HSE06 run on Zn2ScSbO6 [R3], +1.2% uniaxial strain parallel to [0001] finished: calculated energy gap = 4.5 eV
r2SCAN run on V3TaCN3 [P4mm] finished: calculated energy gap = 0.0 eV
r2SCAN run on KIBr2 [P63/mmc] finished: atomic volume = 49 Å³/atom
SevenNet-0 (machine-learned potential) run on InMn [P6/mmm], -2% uniaxial strain parallel to [11-20] finished: frequency of the lowest Γ-point optical mode (negative values denote imaginary frequencies) = 41.29 cm-1
LAK run on InScSb2S6 [R3m] finished: calculated energy gap = 0.9 eV
PBEsol run on SnZnCu2S4 [I-4], -1.5% uniaxial strain parallel to [001] finished: frequency of the lowest Γ-point optical mode (negative values denote imaginary frequencies) = 75.76 cm-1
evGW0@r2SCAN run on HgPb2O2I2 [C2/m] finished: calculated direct band gap = 3.159 eV
TASK run on TiMgO3 [Cmcm] finished: electron effective mass m* = 1.23 m₀
PBEsol+SOC run on CoPdNi2In [P3m1] finished: total magnetic moment per atom = 0.5 μB per atom
PBEsol run on IrSbTe [Pca21] (remark: doubtful) finished: one-third of the trace of the high-frequency dielectric tensor = 20.19, isotropic average of the lattice thermal conductivity tensor at 300 K = 18.30 W m-1 K-1, isotopically pure lattice thermal conductivity κ_pure at 300 K, averaged over x, y and z = 18.85 W m-1 K-1, n_avg (long-wavelength limit, mean over directions) = 4.493
r2SCAN+D3(BJ) run on Al2MgTe4 [R-3m] finished: volumetric mass density = 4.532 g cm⁻³, ⟨dNN⟩ = 2.619 angstrom, cell length a = 4.211 angstrom, cell length c = 42.13 angstrom, average Te-site bond length (first coordination sphere) = 2.654 angstrom
SevenNet-0 (machine-learned potential) run on PtRuO4 [Cmmm], pressurized to 2 GPa finished: atomic volume = 11 Å³/atom